At the DD-PBE0 level, O_i in amorphous InGaZnO4 (site with a peroxide configuration at q = 0, O–Ga = 1.91 Å and O–In = 2.63 Å on one O, O–In = 2.17 and 2.24 Å on the other, EF at the CBM, referenced to ½O2) (remark: a learned potential made the glass; not checked against measurements, and a related check on crystals missed; one site in one model) shows a formation energy (charge 0) of 0.75 eV.
According to rev-vdW-DF2, TiCp(NH) adsorbed on N/Ti-terminated TiN(100) (remark: this method missed its lab check) has a formation energy (against Ti(s), CH4(g), NH3(g) and H2(g)) of 3.57 eV.
At the RPBE//rev-vdW-DF2 level, AlHCl adsorbed on W(110) (remark: the same calculation in rev-vdW-DF2 missed its lab check) shows a formation energy (against Al(s) and HCl(g)) of -2.65 eV.
According to RPBE//rev-vdW-DF2, CCH2CHCCCH2CHC on Ir(111) (remark: the same calculation in rev-vdW-DF2 missed its lab check) has a formation energy (against CH4(g) and H2(g)) of 9.83 eV.
According to RPBE//rev-vdW-DF2, NiO(CH2CHCH2) on Ni(111) (remark: the same calculation in rev-vdW-DF2 missed its lab check) has a formation energy (against Ni(s), CH4(g), H2O(g) and H2(g)) of 4.41 eV.
At the RPBE//rev-vdW-DF2 level, MoO(HCl)(NH)Cl3* on the Mo/N-terminated β-Mo2N(001) surface (remark: the same calculation in rev-vdW-DF2 missed its lab check; some starts fell apart, so it may be short-lived) shows a formation energy (against Mo(s), HCl(g), NH3(g), H2O(g) and H2(g)) of -2.76 eV.
At the rev-vdW-DF2 level, Co(CH2CHCH)(CO)3 on the Co/Si-terminated CoSi(100) surface at an initial Si adatom coverage of 14.1 nm⁻² (1.56 nm² surface supercell) (remark: this method missed its lab check on clean surfaces; the surface itself rearranges; an adsorbed state may be short-lived) shows a formation energy (against Co(s), CH4(g), H2O(g) and H2(g)) of 7.89 eV and a change in adsorption energy from the clean surface (positive if weaker) of 0.92 eV.
According to HSE06+D3(BJ), H at an interstitial site near the interface between the WSe2 monolayer and its amorphous HfO2 overlayer (0.3 Å into the monolayer WSe2 from interface 1, bonded to 1 O at charge +1, bonded to 1 Hf at charge -1, Fermi level at the VBM of monolayer WSe2, against H2 molecules) (remark: one site in one model; not checked against measurements) has a formation energy (charge 0) of 1.74 eV.
According to RPBE//rev-vdW-DF2, Ru(cyclo[CH2CHCHCHCHCH]) adsorbed on Ru/Si-terminated CsCl-type RuSi(110) (remark: the same calculation in rev-vdW-DF2 missed its lab check) has a formation energy (against Ru(s), CH4(g) and H2(g)) of 7.66 eV.
At the RPBE//rev-vdW-DF2 level, CH2C(O)CHC(CH)O adsorbed on Rh(111) precovered with 6.0 O per nm² (1.01 nm² cell) (remark: the same calculation in rev-vdW-DF2 missed its lab check on clean surfaces) shows a formation energy (against CH4(g), H2O(g) and H2(g)) of 9.13 eV and a change in adsorption energy from the clean surface (positive if weaker) of 1.25 eV.
According to r2SCAN+rVV10//rev-vdW-DF2, cyclic CCHCHCHCHCH adsorbed on the Si-terminated TiSi(210) surface (lattice parameters b < c < a) (remark: the same calculation in rev-vdW-DF2 missed its lab check) has a formation energy (against CH4(g) and H2(g)) of 6.99 eV.
According to RPBE//rev-vdW-DF2, CH3CH(CH3)NCCHNC(CH)CH3 on Al/Co-terminated CoAl(110) (remark: the same calculation in rev-vdW-DF2 missed its lab check; the program warned about an electronic state) has a formation energy (against CH4(g), NH3(g) and H2(g)) of 9.91 eV.